Calculated properties

N2 adsorbed on Al/Ru-terminated RuAl(110)
functional: rev-vdW-DF2
d_min(N–Ru), adsorbate N to surface Ru: 1.97 Å
nitrogen–nitrogen bond length in the adsorbate: 1.12 Å